Simulation summary

gas-phase reaction CoI3 → CoI2 + I by a collision-limit estimate on r2SCAN-D4//PBE0-D3(BJ) (remark: not checked against measurements; a ground state's spin is unsure; spin-orbit coupling is treated only roughly; the program warned about an electronic state) -> upper-bound log10 k(p→∞) at 200 °C, with k in s⁻¹ 4.2, upper-bound log10 k(p→∞) at 300 °C, with k in s⁻¹ 6.1, upper-bound log10 k(p→∞) at 400 °C, with k in s⁻¹ 7.5
the gas-phase dissociative ionization e⁻ + GaEtCl → GaEt + Cl⁺ + 2 e⁻ by r2SCAN-D4//ωB97X-D3(BJ) (remark: not checked against measurements) -> reaction threshold energy from thermochemistry at 0 K 16.31 eV
HfZrO4 in Pc, Al on Zr's site next to a vacancy of O, polar orthorhombic phase, Hf and Zr in alternate (001) planes, charge +2, spin 1/2, on the O site with 2 Hf and 2 Zr at a mean 2.19 Å, about C1 symmetry, nucleus: Hf with 7 O at 2.02 to 2.34 Å, 2.34 Å from the atom with the most spin by DD-PBE0 on HSE06 geometries -> Voronoi spin population of the atom -0.006 electrons
gaseous SiH3(NEt2), name: (diethylamino)silane by B2GP-PLYP-D3(BJ)//ωB97X-D3(BJ) (remark: not checked against measurements) -> vertical ionization potential 8.30 eV, adiabatic IE 7.81 eV
PH3* → PH2* + H* on Ni/Si-terminated NiSi(111) by rev-vdW-DF2 (remark: not checked against measurements) -> ΔrE for separately adsorbed species -0.86 eV
amorphous InGaZnO4 of low density (5.53 g/cm³), Ga atom (bonded to 4 O at 1.79 to 1.90 Å), defect-free, quenched sample 8 by r2SCAN meta-GGA (remark: such values missed their lab check; a learned potential made the glass) -> ⁷¹Ga quadrupole coupling constant (C_Q) -15.6 MHz, quadrupole asymmetry parameter η 0.56
perovskite BaTiO3 with 7 Sn for Ti in 8 formula units, one quasi-random cell, stress-free, space group Pm-3m, pseudocubic axes a ≤ b ≤ c, single domain at 0 K and fixed strain by DFT-LDA (remark: the same calculation in r2SCAN+rVV10 missed its lab check) -> average static permittivity ⟨εs⟩ 25.1, static κ along the a axis 25.1, εb(0) 25.1, c-axis static κ 25.1
process IO2(g) + e⁻ → IO(g) + O⁺(g) + 2e⁻ by B2GP-PLYP-D3(BJ)//ωB97X-D3(BJ) (remark: not checked against measurements) -> reaction threshold energy from thermochemistry at 0 K 16.21 eV
amorphous HfO2 with 6.7 OH per nm², reaction O-H* + Hf(NEtMe)4 → O-Hf(NEtMe)3* + HNEtMe (Hf(NEtMe)4 = tetrakis(ethylmethylamido)hafnium) at a full inhibitor layer of butanethiol (bound by BuSH + OH* → C4H9S* + H2O; 3.3 per nm²), less one molecule per cell,, 1.19 nm² cell, gas at 10 Pa by transition-state theory on HSE06-D3(BJ)//r2SCAN+rVV10 (remark: not checked against measurements; one patch of a glass that a learned potential made; with estimated vibrations) -> Arrhenius Ea of the reaction from the adsorbed state at 250 °C 0.15 eV, log10 of the surface reaction rate constant relative to the adsorbed state, k in s⁻¹, T = 250 °C 9.6, lg(k_rev/s⁻¹), T = 250 °C 6.6, log10 of the fraction of impinging molecules that react at 250 °C -0.3
gaseous Mo(acac)⁻, quintet, anion of: (acetylacetonato)molybdenum by PBE0-D3(BJ)//ωB97X-D3(BJ) (remark: the triplet is spin-contaminated, so the true gap may differ much; a ground state's spin is unsure) -> ΔE_elec(triplet − quintet) 0.20 eV
TaN/o-Hf0.5Zr0.5O2/TaN stack in short circuit ((001)-oriented Pca2_1 film, Ta-terminated (111) electrodes), 8 cation planes thick, ordered alloy, rock-salt TaN strained to fit the film, abrupt single-domain model, polarization counted from cubic fluorite, polarized from bottom to top, with one O vacancy in the outermost layer at the top interface, one per 79 Å², neutral cell by PBEsol with a finer k-mesh on r2SCAN+rVV10 geometries (remark: not checked against measurements; an electrode reconstructed) -> uncorrected energy cost of creating a vacancy, taking O2 at 0 K as the reference state 4.32 eV
bare Mo(110), reaction Hf(NMe2)4 → C8H23HfN4* + H* (by C-H scission; Hf(NMe2)4 = tetrakis(dimethylamido)hafnium) at a full inhibitor layer of butanal (bound by butanal → C4H7O* + ½ H2; 5.9 per nm²), less one molecule per cell,, 1.54 nm² cell, gas at 10 Pa by transition-state theory on rev-vdW-DF2//r2SCAN+rVV10 (remark: not checked against measurements; a product has no bond to the surface, and might desorb; with estimated vibrations) -> lg(k_rev/s⁻¹), T = 250 °C 1.8